crystal  symmetry  case  method  result
Mn₂Ba₅Te₂F₁₀  R3̄m  transition: Néel  r2SCAN+U fit to orders  Néel temperature in the mean-field approximation from a fit to the energies of magnetic configurations 443 K; Weiss temperature θ from a fit to spin-configuration energies -983 K
CrNbF₆ (chromium niobium fluoride)  I4/mmm  -  r2SCAN+U fit to orders  Néel temperature in the mean-field approximation from a fit to the energies of magnetic configurations 111 K
LiFeO₂ (lithium iron oxide)  Pnnm  transition: Néel  r2SCAN+U fit to orders, mean field  Néel temperature in the mean-field approximation from a fit to the energies of magnetic configurations 809 K
rutile-type PdF₂  P4₂/mnm  transition: Néel  r2SCAN fit to orders, mean field  Néel temperature in the mean-field approximation from a fit to the energies of magnetic configurations 419 K